DD-PBE0 on HSE06 geometries run on MgO, complex formed by boron replacing magnesium and titanium replacing magnesium (B_Mg–Ti_Mg), charge -1, spin 1, about Cs symmetry, nucleus: O with 4 Mg at 1.89 to 2.09 Å and 1 Ti at 2.08 Å, 2.08 Å from the atom with the most spin finished: ¹⁷O A_iso = 13.2 MHz, ¹⁷O anisotropic HFCC A_aniso (A∥ = A_iso + 2A_aniso) = 1.59 MHz, ¹⁷O quadrupolar coupling constant CQ = 3.75 MHz, atomic spin population (Voronoi partitioning) = -0.007 electrons
G0W0@ωB97X-D3(BJ)//ωB97X-D3(BJ) run on gaseous Ni(EtCp)F, name: (ethylcyclopentadienyl)fluoronickel (remark: not checked against measurements) finished: ionisation energy of occupied level 37, counted from the highest, degenerate levels grouped = 18.7 eV, ionisation energy of occupied level 38, counted from the highest, degenerate levels grouped = 20.8 eV, ionisation energy of occupied level 39, counted from the highest, degenerate levels grouped = 22.9 eV, ionisation energy of occupied level 40, counted from the highest, degenerate levels grouped = 25.0 eV, ionisation energy of occupied level 41, counted from the highest, degenerate levels grouped = 27.7 eV, ionisation energy of occupied level 42, counted from the highest, degenerate levels grouped = 33.6 eV
r²SCAN run on indium gallium oxide (amorphous, 2 In per 1 Ga), In atom (with a share of the trapped electrons; neighbours O at 2.15, 2.28, 2.38 and 2.41 Å; nearest metal In at 3.02 Å; 3.02 Å from the defect) at interstitial H (charge -1; as a hydroxyl; nearest metals In at 2.8 Å, In at 2.8 Å, In at 3.0 Å, In at 3.0 Å and In at 3.2 Å) (remark: a learned potential made the glass; metals trap two of the electrons, and in HSE06 such forms are almost never as stable as charge +1; includes a lasting rearrangement of the glass) finished: defect-induced increase in the s-electron population of the atom's sphere = 0.23
HSE06 on r²SCAN geometries run on F-43m CdTe containing 4.5×10²⁰ cm⁻³ of Na_Cd defects (3.12% of Cd sites), periodic array of neutral dopants, at the undoped r2SCAN+rVV10 lattice, no spin-orbit coupling (remark: not checked against measurements) finished: Fermi level depth below the valence band maximum (undoped host, rigid-band approximation, same hole concentration) = 0.131 eV, D(EF) for rigid bands of the pure host at matched hole density = 5.2e+21 per eV per cm³
HSE06 run on InP, complex formed by nitrogen replacing phosphorus and a phosphorus antisite on the indium site (N_P–P_In), in its lowest form at each charge finished: relaxation volume in charge state 0 = -27.6 Å3, formation energy sensitivity to equibiaxial tensile strain in the (001) plane for the defect with charge 0, ∂E_form/∂ε = 111 meV/%, rate of change of the formation energy with uniaxial-stress tensile strain along [110], q = 0, lowest value over orientations = -11 meV/%, dE_f/dε for uniaxial stress ∥ [110] (ε > 0 in tension, q = 0, max. over orientations) = 121 meV/%
HISS run on ordered Hf0.5Zr0.5O2 (Pc), sulfur replacing oxygen (S_O), on the O site with 2 Hf + 2 Zr neighbours at a mean 2.19 Å, net spin 1 μB at charge +5 and 0 μB at charge +4, in a metastable form at charge +5 (remark: it has rearranged away from the named sites; one charge is never the lowest (negative U); an unsure charge correction; a lower structure may be missing; such values missed their lab check) finished: vertical emission energy for radiative capture of an electron by the defect in charge state +5 = 4.65 eV
r²SCAN run on β-Ga2O3 (C2/m), complex formed by carbon replacing oxygen and titanium replacing gallium (C_O–Ti_Ga), charge +1, on the O site with 3 Ga at 1.84 to 1.94 Å and the Ga site with 6 O at 1.94 to 2.07 Å finished: q_Bader(O) at 2.2 Å from the defect centre (mean of 2 atoms, lower-valued of 2 distinct sets there) = -1.30 e, partial charge q from Bader analysis of one O atom 2.2 Å away from the defect center, the higher in signed value of 2 types there = -1.16 e, ⟨q_Bader⟩ over 2 O atoms at 2.4 Å from the defect centre = -1.26 e, ⟨q_Bader⟩ over 2 Ga atoms at 2.5 Å from the defect centre = 1.71 e, net Bader charge of one oxygen atom located 2.9 Å from the centre of the defect = -1.29 e, ⟨q_Bader⟩ over 2 Ga atoms at 3.0 Å from the defect centre = 1.90 e
r²SCAN run on 3C-SiC (F-43m), Sc on Si's site, net spin 1 μB at charge 0 and 0 μB at charge -1 (remark: this method missed its lab check) finished: acceptor level (−1/0) above Ev = 0.29 eV, acceptor level (−1/0) below Ec = 1.44 eV; vs experimental value: SiC (6H, P63mc): defect level above the valence band 0.55 eV (for Sc, acceptor, thermal ionisation energy, one of two values, Hall or admittance spectroscopy)
PBEsol on HSE06 geometries run on AlN, complex formed by sulfur replacing nitrogen and scandium replacing aluminum (S_N–Sc_Al), charge 0, spin 1/2, about Cs symmetry, nucleus: Al with 3 N at 1.85 to 1.87 Å and 1 S at 2.19 Å, 3.71 Å from the atom with the most spin, mean of 2 alike (remark: rough, as it's sensitive to the k-mesh; the isotropic part lacks core polarization) finished: ²⁷Al Fermi contact coupling A_iso = 4.36 MHz, ²⁷Al anisotropic hyperfine constant b (A∥ = a + 2b) = 1.32 MHz
G0W0@ωB97X-D3(BJ)//ωB97X-D3(BJ) run on gaseous CHI2, name: diiodomethyl radical (remark: not checked against measurements) finished: ionisation energy of occupied level 7, counted from the highest, degenerate levels grouped = 13.3 eV, ionisation energy of occupied level 8, counted from the highest, degenerate levels grouped = 14.4 eV, ionisation energy of occupied level 9, counted from the highest, degenerate levels grouped = 14.8 eV, ionisation energy of occupied level 10, counted from the highest, degenerate levels grouped = 18.9 eV, ionisation energy of occupied level 11, counted from the highest, degenerate levels grouped = 19.5 eV, ionisation energy of occupied level 12, counted from the highest, degenerate levels grouped = 21.7 eV
PBEsol at r²SCAN's lattice run on cubic Y2O3 (Ia-3), Hf on Y's site next to Si on Y's site, charge -2, C1 symmetry finished: interatomic distance d_Si–O from the defect Si, averaged over 2 adjacent O atoms = 1.804 angstrom
HISS run on an N vacancy near the interface of HfO2 on GaN(0001), 0.9 Å into the GaN from interface 2, the N face, (000-1), of GaN against HfO2, at a site bonded to 3 Ga + 1 Hf (remark: one site in one model; a metastable level in HSE06; the same calculation in HSE06 missed its lab check) finished: trap energy ET − EV for the +1/0 transition, with respect to the GaN valence band = 3.35 eV, trap energy ET − EV for the 0/-1 transition, with respect to the GaN valence band = 3.09 eV, trap energy ET − EV for the -2/-3 transition, with respect to the GaN valence band = 3.84 eV
harmonic transition-state theory on rev-vdW-DF2 run on reaction NiCl2* → NiCl* + Cl* on Ni-terminated δ-Ni2Si(100) (axes b < a < c) precovered with 7.6 CH3 per nm², 1.05 nm² cell (remark: this method missed its lab check on clean surfaces' barriers; the saddle has no imaginary mode on a rigid slab; the layer rearranges into a higher form than its reference, and a lower one may exist; the search may have missed a lower arrangement of the layer) finished: log10 of the forward rate constant in s⁻¹ at 200 °C = 9.2, log10 of the forward rate constant in s⁻¹ at 300 °C = 9.8, log10 of the forward rate constant in s⁻¹ at 400 °C = 10.2, log10 of the reactive sticking coefficient at 300 °C, neglecting site blocking by the layer = 0.0
r²SCAN run on gallium zinc oxide (amorphous, 2 Ga per 1 Zn), O atom (neighbours Ga at 1.79 Å (which has 4 O), Ga at 1.82 Å (5 O); 3.53 Å from the defect) at an O vacancy with one H 3.0 Å away (charge -1; as H on metal; the missing O was bonded to 2 Ga and 2 Zn; the metals nearest to the vacant site are Ga at 1.1 Å, Ga at 1.7 Å, Zn at 2.5 Å, Ga at 3.2 Å and Zn at 3.4 Å) (remark: such values missed their lab check; a learned potential made the glass; metals trap two of the electrons; includes a lasting rearrangement of the glass) finished: NQCC C_Q for ¹⁷O = -4.63 MHz, quadrupolar asymmetry parameter ηQ = 0.77
ωB97X-D3(BJ) run on gas-phase proton-transfer reaction HfF4 + PH3 → Hf(PH2)F3 + HF finished: Hf–F bond distance (reacting bond, first reactant) = 1.90 angstrom, BO_Mayer(Hf–F) of the reacting bond in reactant 1 = 0.98, atomic charge of Hf in the first reactant from Hirshfeld population analysis = 1.07 e, length of the reacting H–P bond in the second reactant = 1.42 angstrom, H-P Mayer BO (reacting bond, reactant 2) = 0.98
a mean-field microkinetic model on RPBE//rev-vdW-DF2 (worse than guessing on published processes) run on thermal ALD of MoSi2 on Si-terminated hexagonal MoSi2(10-11) from MoO2Cl2, then Si3H8, doses: 10 Pa for 2 s then 100 Pa for 10 s, with 5 s purges (remark: this model missed its lab check; some by-products' volatility is assumed; saturation is unsure, as dense layers rebuild the surface; no growth of MoSi2, with solid SiO2 favoured; that may be false, as this functional puts deposition too far uphill) finished: net areal density of Mo atoms added per cycle at 100 °C = 0.00 atoms/nm², net areal density of Si atoms added per cycle at 100 °C = 0.00 atoms/nm², net areal density of Mo atoms added per cycle at 200 °C = 0.00 atoms/nm², net areal density of Si atoms added per cycle at 200 °C = 0.00 atoms/nm², net areal density of Mo atoms added per cycle at 300 °C = 0.00 atoms/nm², net areal density of Si atoms added per cycle at 300 °C = 0.0075 atoms/nm²
r²SCAN+rVV10 run on single Sb adatom on hydroxylated monoclinic HfO2(-111), with 2.3 terminal OH and 2.3 bridging OH per nm², unreacted with the surface (remark: this method missed its lab check) finished: E_bind vs. free atom (> 0 if bound) = 0.89 eV
LAK on r²SCAN geometries run on amorphous mixed oxide of indium, gallium and zinc in the atomic proportions 1:4:1, O atom (bonded to 1 In, 1 Ga and 2 Zn; 2.65 Å from the defect) at an O vacancy with one H 2.0 Å away (charge -1; as H on metal; the missing O was bonded to 1 In and 2 Ga; the metals nearest to the vacant site are Ga at 1.5 Å, In at 1.6 Å, Ga at 2.3 Å, Ga at 3.3 Å and Zn at 3.6 Å) (remark: such values missed their lab check; a learned potential made the glass; metals trap two of the electrons, and in HSE06 such forms are almost never as stable as charge +1) finished: NQCC C_Q for ¹⁷O = 2.19 MHz
r²SCAN run on O vacancy with Mg in place of Hf beside it near the interface of amorphous HfO2 on amorphous In2O3, 0.0 Å into the amorphous HfO2 from interface 1 (remark: one site in one model; a metastable level in HSE06; involves a charge at which the stack's own anions bond to each other; the same calculation in HSE06 missed its lab check) finished: thermodynamic charge-state transition energy (+2/+1) measured from the valence band top of amorphous In2O3 = 0.60 eV
PBE0-D3(BJ)//ωB97X-D3(BJ) run on the gas-phase dissociative electron attachment e⁻ + TiH(iPr)3 → Ti(iPr)3 + H⁻ (remark: not checked against measurements) finished: thermochemical onset at 0 K = 2.13 eV
r²SCAN+rVV10 run on a 4-atom In cluster on bare WC(0001), ending in W, lowest flat-lying form finished: minimum In–In distance within the cluster = 2.98 angstrom, closest contact with a surface W atom = 2.80 angstrom, Q_Bader of the cluster = 0.22 e, total Hirshfeld spin moment of the cluster = 0.0 Bohr magnetons, adhesion energy of the cluster to the support, without cluster relaxation energy (positive = attractive) = 9.61 eV
r²SCAN run on Mo3Si (Pm-3n), Cr3Si-type structure, in tension along [111], other stresses relaxed finished: length of the most stretched Mo–Si bond at 0% tensile strain = 2.731 angstrom, length of the most stretched Mo–Si bond at 1% tensile strain = 2.745 angstrom, length of the most stretched Mo–Si bond at 2.5% tensile strain = 2.766 angstrom, length of the most stretched Mo–Si bond at 5% tensile strain = 2.802 angstrom, length of the most stretched Mo–Si bond at 7.5% tensile strain = 2.839 angstrom, length of the most stretched Mo–Si bond at 10% tensile strain = 2.876 angstrom
ωB97M-V//ωB97X-D3(BJ) run on the gas-phase ion-pair formation e⁻ + Cu(nacnac)(C2H4) → Cu(C2H4)⁻ (as loosely held pieces) + nacnac⁺ (rearranged) + e⁻, nacnac: N,N'-dimethyl-2,4-pentanediiminato (remark: not checked against measurements) finished: thermochemical onset at 0 K = 7.99 eV
r²SCAN ΔSCF on r²SCAN+rVV10 geometries run on α-cristobalite SiO2(101) surface with 4.9 single silanol groups per nm², surface O atom (bonded to Si, and to Fe of the adsorbate; 0.4 Å below the adsorbate-free surface's top heavy atom) beside the adsorbed product of the step O-Fe(C5H5)* + H2S → O-Fe(SH)* + CpH (earlier: FeCp2 binds at O-H and loses Cp as CpH), coverage 0.61 per nm² (remark: its lab check passed, but had no case like this; the product may have lower forms) finished: O 1s core ionization energy (relative to the vacuum level of the surface with no adsorbate, calibrated using one experimental peak) = 536.58 eV, O 1s CLS relative to the substrate component = -1.40 eV, O 1s core-level shift excluding final-state screening, relative to the same line of the substrate = -0.77 eV, final-state relaxation term in BE(O 1s) − BE(substrate O 1s) = -0.63 eV
r²SCAN+rVV10 with HSE06 band edges run on rock-salt PbSe, phosphorus in an interstitial position (P_i) (remark: a lower state may be missing; this method missed its lab check on levels) finished: ZPL (e⁻ capture at q = 0) = 0.40 eV, dFC (electron capture, initial charge state 0) = 0.15 eV, ⟨ħω⟩ (e⁻ capture, initial q = 0) = 16 meV, lower bound on the electron–phonon coupling strength (Huang–Rhys S) for electron capture at defect charge 0 = 9.2, classical nonradiative multiphonon (NMP) barrier for electron capture in charge state 0 = 0.11 eV, emission linewidth at 300 K for electron capture by the 0 charge state = 0.21 eV
RPBE run on O diffusion along the Σ7 (321)[-111] symmetric tilt grain boundary in bcc Mo (remark: the same calculation in r2SCAN missed its lab check) finished: O_i migration barrier, [-111] direction = 0.44 eV, O_i migration barrier, [1-45] direction = 2.35 eV
rev-vdW-DF2 run on β-Si3N4(0001) covered with OH (6.0 nm⁻²) and NH (6.0 nm⁻²), band of the antisymmetric C-H stretch of CH3 bonded to Si (6 modes per cell) at the reacting site after the step O-H* + SiMe3(NMe2) → O-SiMe3* + HNMe2, 1.5 nm² cell (remark: such values missed their lab check in r2SCAN+rVV10; the product may have lower forms) finished: intensity-weighted average harmonic wavenumber = 3006 cm^-1
r²SCAN on r²SCAN+rVV10 geometries run on clean (111) surface of platinum, surface Pt atom (bonded to 9 Pt, and to C of the adsorbate; 0.3 Å above the adsorbate-free surface's top heavy atom) beside the adsorbed product of the step SiMe3* → SiMe2* + Me* (earlier: SiMe3(NMe2) dissociates at its bond to NMe2), coverage 0.94 per nm² (remark: the program warned about the relaxation's electronic state; the product may have lower forms) finished: net Bader charge of the platinum atom in the ground state = 0.07 e, QTAIM charge of Pt in the presence of the core hole, including the hole's charge = 0.09 e
rev-vdW-DF2 run on surface step AlH(CH3)2(ads) → AlH(CH3)(ads) + CH3(ads) on Al/Sc-terminated Al3Sc(111) with a preadsorbed acac coverage of 2.5 nm⁻², 2.03 nm² cell, acac: acetylacetonate (remark: this method missed its lab check on clean surfaces' barriers) finished: forward activation barrier from the adsorbed reactant = 0.37 eV, activation barrier for the back reaction starting from separately adsorbed products = 0.87 eV, ETS − E(gas-phase reactant) = -1.01 eV
binary-encounter-Bethe (BEB) theory on Hartree-Fock orbitals with an ωB97M-V threshold run on gaseous La(SiMe3)Cl2, name: dichloro(trimethylsilyl)lanthanum (remark: not checked against measurements) finished: electron-impact ionization rate constant (Maxwellian EEDF, Te = 2 eV) = 1.1e-15 m³/s, electron-impact ionization rate constant (Maxwellian EEDF, Te = 3 eV) = 6.7e-15 m³/s, electron-impact ionization rate constant (Maxwellian EEDF, Te = 5 eV) = 3.8e-14 m³/s, electron-impact ionization rate constant (Maxwellian EEDF, Te = 10 eV) = 1.8e-13 m³/s
r²SCAN run on Ru (P63/mmc), in shear on (0001) along [2-1-10], other stresses relaxed (remark: past the first instability in r2SCAN) finished: relative volume change at 10.5% shear strain = 0.6 %, relative volume change at 14% shear strain = 1.1 %, relative volume change at 15.9% shear strain = 1.3 %, relative volume change at 17.5% shear strain = 1.5 %, relative volume change at 18.4% shear strain = 1.6 %, relative volume change at 19.2% shear strain = 1.8 %
PBEsol on rescaled r²SCAN geometries run on TiSi (Pnma), interstitial bromine diffusion, at rest Br takes a site of Si and pushes that atom out (remark: not checked against measurements; the lowest interstitial has a host atom off its site, which may take a high barrier to reach; in the undisturbed crystal it would dissolve less, bind to vacancies more strongly and perhaps move faster; the small cell strains the interstitial, raising its energy; the small cell strains the saddle, raising its energy; reaching this path from the most stable site may cost more) finished: Em (3D diffusion, without ZPE) = 1.77 eV, activation energy for three-dimensional migration including r2SCAN zero-point energy = 1.76 eV